Compound & Space group & observed & Method & Remark & E$_{form}$ [eV/atom] \\
\hline
Rb2NaCr3F12 & R-3m & - & PBE+U & - & -3.10 \\
beta-SbO$_{2}$ & - & Sb2O4 (phase not stated): formation enthalpy -907.5 kJ/mol (298 K) & PBE+D3 & doubtful: it includes the strain energy of another functional's geometry & -1.34 \\
t-ZrO$_{2}$ & - & ZrO2 (monoclinic, P21/c): formation enthalpy -261.5 kcal/mol (298 K) & GGA-PBEsol & - & -3.54 \\
NaV2O5 & Pmmn & - & r²SCAN & - & -2.59 \\
ZnCa$_{3}$O$_{4}$ & No. 44 & - & GGA-PBE & - & -2.47 \\
Pt$_{2}$Hf$_{2}$S$_{7}$Se & No. 8 & - & PET-OMat-S (machine-learned potential) & - & -0.89 \\
MoZrSi$_{4}$ & No. 3 & - & GGA-PBE & - & -0.48 \\
Rb2BaMgP2O8 & P-3m1 & - & DFT-LDA & doubtful: it includes the strain energy of another functional's geometry & -2.82 \\